Computed values

- CrNbSe5 (P21/m): r2SCAN+rVV10 (remark: metallic, and in good metals electrons carry most of the heat) bulk over shear modulus 1.71, longitudinal sound speed 3.56 km/s, transverse sound speed 2.04 km/s, mean sound speed 2.27 km/s, Debye temperature 242 K, minimum lattice thermal conductivity 0.55 W/(m K)
- G-phase Co₁₆Sc₆Si₇: DFT-r2SCAN (remark: metallic, and in good metals electrons carry most of the heat) bulk over shear modulus 1.68, longitudinal sound speed 6.73 km/s, transverse sound speed 3.88 km/s, mean sound speed 4.31 km/s, Debye temperature 550 K, minimum lattice thermal conductivity 1.5 W/(m K)
- tetragonal O₆Se₂V (P4cc): r2SCAN+U bulk over shear modulus 1.40, longitudinal sound speed 4.31 km/s, transverse sound speed 2.61 km/s, mean sound speed 2.88 km/s, Debye temperature 358 K, minimum lattice thermal conductivity 0.92 W/(m K)
- monoclinic Ba₈GaN₂ (barium gallium nitride) (C2/m): r2SCAN+rVV10 (remark: metallic, and in good metals electrons carry most of the heat) bulk over shear modulus 2.32, longitudinal sound speed 1.54 km/s, transverse sound speed 0.81 km/s, mean sound speed 0.90 km/s, Debye temperature 72 K, minimum lattice thermal conductivity 0.13 W/(m K)
- monoclinic intermetallic Co₂Ni₄Pd₃ (C2/m): DFT-r2SCAN (remark: metallic, and in good metals electrons carry most of the heat) bulk over shear modulus 2.87, longitudinal sound speed 5.35 km/s, transverse sound speed 2.61 km/s, mean sound speed 2.93 km/s, Debye temperature 379 K, minimum lattice thermal conductivity 1.1 W/(m K)
- tetragonal intermetallic La₅MgIn₄ (P4/mmm): DFT-r2SCAN (remark: metallic, and in good metals electrons carry most of the heat) bulk over shear modulus 2.20, longitudinal sound speed 3.44 km/s, transverse sound speed 1.83 km/s, mean sound speed 2.05 km/s, Debye temperature 193 K, minimum lattice thermal conductivity 0.40 W/(m K)
- CrFeGaC (P-3m1): DFT-r2SCAN (remark: metallic, and in good metals electrons carry most of the heat) bulk over shear modulus 1.66, longitudinal sound speed 6.46 km/s, transverse sound speed 3.74 km/s, mean sound speed 4.15 km/s, Debye temperature 549 K, minimum lattice thermal conductivity 1.5 W/(m K)
- Hf9Mo4B (P63/mmc): DFT-r2SCAN (remark: metallic, and in good metals electrons carry most of the heat) bulk over shear modulus 2.21, longitudinal sound speed 4.41 km/s, transverse sound speed 2.35 km/s, mean sound speed 2.62 km/s, Debye temperature 292 K, minimum lattice thermal conductivity 0.71 W/(m K)
- Ba5Al5P (P-6m2): DFT-r2SCAN (remark: metallic, and in good metals electrons carry most of the heat) bulk over shear modulus 1.67, longitudinal sound speed 3.76 km/s, transverse sound speed 2.17 km/s, mean sound speed 2.41 km/s, Debye temperature 230 K, minimum lattice thermal conductivity 0.46 W/(m K)
- Zr2PdZn16 (R3m): DFT-r2SCAN (remark: metallic, and in good metals electrons carry most of the heat) bulk over shear modulus 1.80, longitudinal sound speed 5.04 km/s, transverse sound speed 2.85 km/s, mean sound speed 3.17 km/s, Debye temperature 385 K, minimum lattice thermal conductivity 1.0 W/(m K)
- monoclinic intermetallic Ni₅Rh₄Ir (C2/m): DFT-r2SCAN (remark: metallic, and in good metals electrons carry most of the heat) bulk over shear modulus 2.08, longitudinal sound speed 5.72 km/s, transverse sound speed 3.10 km/s, mean sound speed 3.46 km/s, Debye temperature 444 K, minimum lattice thermal conductivity 1.2 W/(m K)
- monoclinic intermetallic Ti₂Ni₂Cu₃ (C2/m): DFT-r2SCAN (remark: metallic, and in good metals electrons carry most of the heat) bulk over shear modulus 2.79, longitudinal sound speed 5.72 km/s, transverse sound speed 2.82 km/s, mean sound speed 3.16 km/s, Debye temperature 407 K, minimum lattice thermal conductivity 1.2 W/(m K)
- NZP-type calcium titanium phosphate: DFT-r2SCAN bulk over shear modulus 1.31, longitudinal sound speed 6.93 km/s, transverse sound speed 4.26 km/s, mean sound speed 4.70 km/s, Debye temperature 598 K, minimum lattice thermal conductivity 1.6 W/(m K)
- ZnCoFe4O8 (F-43m): r2SCAN+U bulk over shear modulus 2.49, longitudinal sound speed 7.35 km/s, transverse sound speed 3.76 km/s, mean sound speed 4.21 km/s, Debye temperature 567 K, minimum lattice thermal conductivity 1.7 W/(m K)
- monoclinic intermetallic BaRhIn (P2₁/c): DFT-r2SCAN (remark: metallic, and in good metals electrons carry most of the heat) bulk over shear modulus 2.59, longitudinal sound speed 2.70 km/s, transverse sound speed 1.37 km/s, mean sound speed 1.53 km/s, Debye temperature 148 K, minimum lattice thermal conductivity 0.32 W/(m K)
- monoclinic CdH₂O₇P₂ (C2/c): DFT-r2SCAN bulk over shear modulus 2.07, longitudinal sound speed 5.20 km/s, transverse sound speed 2.82 km/s, mean sound speed 3.14 km/s, Debye temperature 416 K, minimum lattice thermal conductivity 1.2 W/(m K)
- LuNiGa (Pnma): DFT-r2SCAN (remark: metallic, and in good metals electrons carry most of the heat) bulk over shear modulus 2.97, longitudinal sound speed 4.00 km/s, transverse sound speed 1.93 km/s, mean sound speed 2.16 km/s, Debye temperature 252 K, minimum lattice thermal conductivity 0.67 W/(m K)
- triclinic C₁₈H₁₄F₄N₂O₂ (P1̄): r2SCAN+rVV10 bulk over shear modulus 2.23, longitudinal sound speed 4.15 km/s, transverse sound speed 2.20 km/s, mean sound speed 2.46 km/s, Debye temperature 350 K, minimum lattice thermal conductivity 1.1 W/(m K)
- tetragonal CaFS (I4/mmm): DFT-r2SCAN bulk over shear modulus 3.25, longitudinal sound speed 5.72 km/s, transverse sound speed 2.67 km/s, mean sound speed 3.01 km/s, Debye temperature 344 K, minimum lattice thermal conductivity 0.91 W/(m K)
- trigonal intermetallic HfZrZn₂Ga₂ (P3̄m1): DFT-r2SCAN (remark: metallic, and in good metals electrons carry most of the heat) bulk over shear modulus 1.45, longitudinal sound speed 5.19 km/s, transverse sound speed 3.11 km/s, mean sound speed 3.44 km/s, Debye temperature 400 K, minimum lattice thermal conductivity 0.97 W/(m K)
- cubic Ba₂BiInO₆ (barium bismuth indium oxide) (Fm3̄m): DFT-r2SCAN bulk over shear modulus 1.64, longitudinal sound speed 5.60 km/s, transverse sound speed 3.24 km/s, mean sound speed 3.60 km/s, Debye temperature 433 K, minimum lattice thermal conductivity 1.1 W/(m K)
- monoclinic C₁₀H₆Cu₂N₄ (C2/c): r2SCAN+rVV10 bulk over shear modulus 3.03, longitudinal sound speed 3.27 km/s, transverse sound speed 1.56 km/s, mean sound speed 1.76 km/s, Debye temperature 234 K, minimum lattice thermal conductivity 0.71 W/(m K)
- triclinic C₆H₇N₅O₄S (P1̄): r2SCAN+rVV10 bulk over shear modulus 2.97, longitudinal sound speed 4.23 km/s, transverse sound speed 2.04 km/s, mean sound speed 2.29 km/s, Debye temperature 319 K, minimum lattice thermal conductivity 1.0 W/(m K)
- Ta2V3Mn (P63/mmc): DFT-r2SCAN (remark: metallic, and in good metals electrons carry most of the heat) bulk over shear modulus 2.40, longitudinal sound speed 5.70 km/s, transverse sound speed 2.95 km/s, mean sound speed 3.30 km/s, Debye temperature 404 K, minimum lattice thermal conductivity 1.1 W/(m K)
- Y2Ag5Zn5 (Pmmm): DFT-r2SCAN (remark: metallic, and in good metals electrons carry most of the heat) bulk over shear modulus 2.44, longitudinal sound speed 4.30 km/s, transverse sound speed 2.21 km/s, mean sound speed 2.48 km/s, Debye temperature 280 K, minimum lattice thermal conductivity 0.70 W/(m K)
- cubic Sr₂FeAlO₆ (strontium iron aluminum oxide) (Fm3̄m): r2SCAN+U bulk over shear modulus 1.42, longitudinal sound speed 7.58 km/s, transverse sound speed 4.57 km/s, mean sound speed 5.05 km/s, Debye temperature 680 K, minimum lattice thermal conductivity 1.9 W/(m K)
- BaNi2S3 (P41212): DFT-r2SCAN bulk over shear modulus 4.85, longitudinal sound speed 4.02 km/s, transverse sound speed 1.62 km/s, mean sound speed 1.83 km/s, Debye temperature 198 K, minimum lattice thermal conductivity 0.53 W/(m K)
- Ti3PdAl2 (Cmmm): DFT-r2SCAN (remark: metallic, and in good metals electrons carry most of the heat) bulk over shear modulus 2.04, longitudinal sound speed 6.36 km/s, transverse sound speed 3.46 km/s, mean sound speed 3.86 km/s, Debye temperature 457 K, minimum lattice thermal conductivity 1.2 W/(m K)
- Ta2NbFe9 (R-3m): DFT-r2SCAN (remark: metallic, and in good metals electrons carry most of the heat) bulk over shear modulus 2.24, longitudinal sound speed 5.36 km/s, transverse sound speed 2.84 km/s, mean sound speed 3.17 km/s, Debye temperature 400 K, minimum lattice thermal conductivity 1.1 W/(m K)
- BaLaZn4 (P6/mmm): DFT-r2SCAN (remark: metallic, and in good metals electrons carry most of the heat) bulk over shear modulus 4.68, longitudinal sound speed 2.95 km/s, transverse sound speed 1.20 km/s, mean sound speed 1.36 km/s, Debye temperature 138 K, minimum lattice thermal conductivity 0.35 W/(m K)
- tetragonal intermetallic MnCo₄Ga₅ (P4/mmm): DFT-r2SCAN (remark: metallic, and in good metals electrons carry most of the heat) bulk over shear modulus 2.03, longitudinal sound speed 5.37 km/s, transverse sound speed 2.93 km/s, mean sound speed 3.27 km/s, Debye temperature 424 K, minimum lattice thermal conductivity 1.2 W/(m K)
- TbPtSb (F-43m): DFT-r2SCAN bulk over shear modulus 2.06, longitudinal sound speed 4.03 km/s, transverse sound speed 2.18 km/s, mean sound speed 2.44 km/s, Debye temperature 252 K, minimum lattice thermal conductivity 0.56 W/(m K)